Simulation summary

S diffusion along the coincidence interface of Ir(111) with N-terminated wurtzite AlN(000-1), matched at 4:3 surface cells, rotated by 30°, AlN strained by 1% and 1% by RPBE (remark: the same calculation in r2SCAN missed its lab check; an idealized interface) → energy of substitutional S relative to the lowest-energy S configuration there 0.28 eV, S interstitial(cy) energy relative to the S ground-state configuration there 0.00 eV
single Co adatom on the Al_0.75Ru_0.25 top layer of Al(111) by transition-state theory on PBEsol (remark: not checked against measurements; a lower site may have been missed; the adatom is metastable, as it's lower once it enters or rearranges the surface; functionals disagree on its spin; the added element's arrangement is assumed; the prefactor is assumed, and may be tenfold off) → surface exchange rate per path for the adatom at 25 °C 4e+08 s⁻¹, surface exchange rate per path for the adatom at 100 °C 3.5e+09 s⁻¹, surface exchange rate per path for the adatom at 250 °C 4.4e+10 s⁻¹, surface exchange rate per path for the adatom at 400 °C 2e+11 s⁻¹
elementary step Hf(CH3O)* + H* -> Hf* + CH3OH* on the Si-terminated HfSi(210) surface (axes b < c < a) by harmonic transition-state theory on optB88-vdW//rev-vdW-DF2 (remark: the same calculation in rev-vdW-DF2 missed its lab check on barriers; the saddle is only one stage's, and another may be higher; the barrier may be too low, as DFT didn't follow the whole path; DFT didn't follow the whole path) → log10(k_f/s⁻¹) at 200 °C, per site at unit coverages -12.8, log10(k_f/s⁻¹) at 300 °C, per site at unit coverages -8.2, log10(k_f/s⁻¹) at 400 °C, per site at unit coverages -4.9, log10 of the reverse rate coefficient in s⁻¹ per surface site at 300 °C, for unit coverages of the reacting species 6.7
bare Ru(0001) surface, band of the S-C stretch of CH2 bonded to C and S (one mode per cell) at the reacting site after the step EtSH → SEt* + H* (EtSH dissociates at a bond to H), 1.0 nm² per periodic cell by DFT (PBEsol) (remark: such values missed their lab check in r2SCAN+rVV10; the product may have lower forms) → band position (harmonic approximation) 628 cm⁻¹
bare Ir(111) surface, band of the rock of CH3 bonded to Ga (the 3rd highest in wavenumber of 3 such; one mode per cell) at the reacting site after the step GaMe3 → GaMe2* + Me*, 1.0 nm² per periodic cell by DFT (PBEsol) (remark: such values missed their lab check in r2SCAN+rVV10; the product may have lower forms) → band position (harmonic approximation) 613 cm⁻¹
gaseous AsHI, name: hydridoiodoarsenic by binary-encounter-Bethe (BEB) theory on Hartree-Fock orbitals with an ωB97M-V threshold (remark: this method missed its lab check) → maximum total EI cross section 9.88 Å²
the reaction Ti(N(CH3)2)2Cl* → Ti(N(CH3)2)Cl* + N(CH3)2* on Si/Ti-terminated Ti5Si3(0001) by harmonic transition-state theory on RPBE//rev-vdW-DF2 (remark: the program warned about an electronic state) → log10 of the rate constant of the forward reaction in s⁻¹ at 200 °C 8.2, log10 of the rate constant of the forward reaction in s⁻¹ at 300 °C 9.1, log10 of the rate constant of the forward reaction in s⁻¹ at 400 °C 9.7, log10 of the reverse rate coefficient in s⁻¹ per surface site at 300 °C, for unit coverages of the reacting species 10.4
a-SiO2 on a-InGaZnO4 (model 2), O vacancy with added N (charge 0; spin moment 1 μB; 1.8 Å into the amorphous SiO2 from the interface; nearest its centre are N at 0.0 Å, Si at 1.7 Å and In at 2.1 Å) in a stack by PBEsol on HSE06 geometries (remark: atoms' shifts narrowly missed their lab check; one small model of the interface) → initial-state O 1s core-level shift (CLS) in binding energy due to the defect for a single atom at 3.0 Å from its centre (3rd highest in value of 3 inequivalent sites there) -0.11 eV, initial-state contribution to the defect-induced O 1s binding-energy shift ΔE_B of an individual atom 3.0 Å from the defect center (algebraically 2nd highest of 3 distinct shifts at that distance) -0.04 eV, initial-state O 1s core-level shift (CLS) in binding energy due to the defect for a single atom at 3.0 Å from its centre (highest in value of 3 inequivalent sites there) 0.07 eV, Si 2p ΔBE due to the defect (initial state, single atom, r = 3.1 Å from the defect centre) -0.01 eV, O 1s ΔBE due to the defect (initial state, single atom, r = 3.2 Å from the defect centre) -0.13 eV, O 1s ΔBE due to the defect (initial state, single atom, r = 3.3 Å from the defect centre) -0.03 eV
4H-SiC (space group P63mc, no. 186), Cl_C–N_C complex, 4H polytype, charge +1, spin 1/2, on the hexagonal site of C and the hexagonal site of C, about C1 symmetry, nucleus: Si with 3 C at 1.83 Å, 1 Cl at 2.43 Å and 2 Si at 2.64 Å, with the most spin by hybrid DFT (HSE06) (remark: the isotropic part lacks core polarization) → isotropic hyperfine interaction with the ²⁹Si nucleus -93.0 MHz, ²⁹Si dipolar hyperfine coupling T (A∥ = a_iso + 2T) -44.1 MHz
V2N (space group P-31m, no. 162), interstitial Rh diffusion by DFT (r2SCAN) → Bader charge on Rh at the saddle point -0.80 e, Rh magnetic moment at the saddle point 0 μB, transition-state relaxation volume 15.6 Å³, shortest Rh–V separation in the transition-state geometry 2.09 Å, shortest Rh–N separation in the transition-state geometry 2.47 Å
protolysis reaction InF3(g) + (CH3)2NNH2(g) → In(CH3N(CH3)NH)F2(g) + HF(g) by ωB97X-D3(BJ) → first reactant's reacting In–F bond length 1.92 Å, Mayer bond order of the reacting In-F bond in the first reactant 0.91, In Hirshfeld charge (first reactant) 0.99 e, length of the reacting H–N bond in the second reactant 1.01 Å, Mayer bond order of the reacting H-N bond in the second reactant 0.99
surface reaction Al(C2H5)2* + CuI* → Al(C2H5)2I* + Cu* on an Al/Cu-terminated η2-CuAl(001) slab in the b < c < a axis setting by harmonic transition-state theory on r²SCAN+rVV10//rev-vdW-DF2 (remark: the same calculation in rev-vdW-DF2 missed its lab check on barriers) → log10(k_f/s⁻¹) at 200 °C, per site at unit coverages 3.4, log10(k_f/s⁻¹) at 300 °C, per site at unit coverages 5.0, log10(k_f/s⁻¹) at 400 °C, per site at unit coverages 6.1, log10 of the reverse rate coefficient in s⁻¹ per surface site at 300 °C, for unit coverages of the reacting species 8.6
amorphous SiOCN with 11 at.% H (Si40O40N18C10H14 model), reaction Si-O + HCl → Si-Cl + H-O of one molecule with one Si-O bond, one 1.63 Å bond screened for low saddle-point and product energies, nearest neighbours 4 O for the attacked Si and 2 Si for the leaving O, whose bond angle is 144° by PBE0-D3(BJ) on r²SCAN+rVV10 geometries (remark: not checked against measurements; the glass is a bond-switching model) → ΔE(free molecule + empty glass → pre-reaction complex) -0.55 eV
β-Ga2O3 (space group C2/m), Hf on Ga's site next to interstitial H, in its lowest form at each charge by hybrid DFT (HSE06) (remark: the pair may not be bound; not checked against measurements) → lowest principal value of the elastic dipole tensor for q = +2, E_F = E_VBM (positive = expansive) 10.1 eV, median eigenvalue of P_ij for q = +2 and E_F = E_v (positive = lattice expansion) 14.0 eV, largest elastic dipole eigenvalue at charge +2, Fermi energy at the valence-band maximum (positive if the lattice expands) 14.2 eV
O vacancy near the amorphous HfO2/amorphous SiO2 interface (model 2), 1.0 angstroms inside the HfO2 (amorphous) from interface 1 by hybrid DFT (HSE06) (remark: one site in one model; this method missed its lab check) → thermodynamic charge-state transition energy (+1/0) measured from the valence band top of amorphous HfO2 3.87 eV
β-Si3N4(0001) with 6.0 NH2 and 6.0 NH per nm², band of the bend of CH bonded to two C (mixed with the C-C stretch of CH bonded to two C; the 2nd highest in wavenumber of 9 such; one mode per cell) at the reacting site after the step N-H* + SiPh(OMe)3 → N-SiPh(OMe)2* + MeOH, 1.5 nm² cell by rev-vdW-DF2 (remark: such values missed their lab check in r2SCAN+rVV10; the product may have lower forms) → band position (harmonic approximation) 1418 cm⁻¹
SiClI(CH3)2 + HI → SiClI2CH3 + CH4 (gas-phase protonolysis) by ωB97X-D3(BJ) → Si-I distance (new bond, first product) 2.41 Å, MBO of the newly formed Si–I bond in product 1 1.19, net atomic charge of Si in the first product by Hirshfeld partitioning 0.27 e, r(H–C) for the bond formed in the second product 1.10 Å, Mayer bond order of the new H-C bond in the second product 1.00
the aqueous equilibrium [CrO2(OH)2] + C2H2O4 ⇌ [CrO2(C2O4)(H2O)] + H2O, ligand, in any protonation state: oxalate by r²SCAN-D4/SMD//B3LYP-D4 with no outer waters (remark: not checked against measurements, and ωB97M-V/SMD's mean absolute error on binding constants is 9.3 log units) → log K value for the reaction at 25 °C -3.8
Si3Ge (P-4m2) with S on 6.25% of the Ge sites (7.5×10²⁰ cm⁻³), ordered alloy, periodic array of neutral dopants, at the undoped r2SCAN lattice, no spin-orbit coupling by LAK on r²SCAN geometries (remark: not checked against measurements; its carriers are neither clearly free nor bound) → conduction valley energy at k = 0.33·Z (from Γ) relative to the CBM in the undoped host 0.156 eV
Tc-substituted 2H-MoS2 (P63/mmc, 4.17% of Mo replaced, N_Tc = 7.7×10²⁰ cm⁻³), bulk layered host, neutral dopants in periodic supercell geometry, lattice held at undoped r2SCAN+rVV10 values, site sym. mm2, w/o SOC by r²SCAN on r²SCAN+rVV10 geometries (remark: not checked against measurements; another form is close in energy, and other methods may prefer it) → E_c(K) − E_CBM in the undoped host 0.065 eV
monoclinic ZrO2 (space group P21/c, no. 14), As_O defect, O site type: 3 × Zr at mean 2.09 Å, spin polarization 1 μB at q = +6 and 0 μB at q = +5, metastable minimum used for q = +6 by hybrid DFT (HSE06) (remark: it has rearranged away from the named sites; one charge is never the lowest (negative U); an unsure charge correction; the host also self-traps holes; from an extrapolated curve; such barriers missed their lab check, and real ones can be far lower) → Marcus activation energy for hole capture by the defect in charge state +5 0.29 eV
Ta_2 cluster on monolayer MoTe2, lowest-energy isomer identified, without surface reaction by r²SCAN+rVV10 (remark: this method missed its lab check; rests on an intact structure that is metastable against reacting with the surface; the program warned about an electronic state) → E_b = [n E_adatom/slab − E_cluster/slab − (n − 1) E_slab]/n 1.09 eV, energy to remove one atom from the cluster as an isolated adatom 2.18 eV
single-layer MoS2 with 1 of every 16 top-layer S atoms removed, etch step CH3Cl(g) → CH3 (near the surface, with no covalent bond to it) + Cl (on 3 Mo) (CH3Cl breaking its C-Cl bond), A_cell = 1.40 nm² by r²SCAN+rVV10 → change Δp in the outward component of the cell's electric dipole moment from the starting surface to the activated complex 0.24 e Å, change in surface-normal dipole per cell with products adsorbed vs. the pre-reaction surface (outward positive) 0.09 e Å
surface step Mo(acac)3* → Mo(CH3C(O)CC(CH3)O)(acac)2* + H* on a slab of Mo(110) carrying 4.6 preadsorbed CH3 per nm², 1.75 nm² cell, acac: acetylacetonate by r²SCAN+rVV10//rev-vdW-DF2 (remark: the same calculation in rev-vdW-DF2 missed its lab check on clean surfaces' barriers; any barrier to entering the layer is left out) → TS energy vs. gas-phase reactant -2.91 eV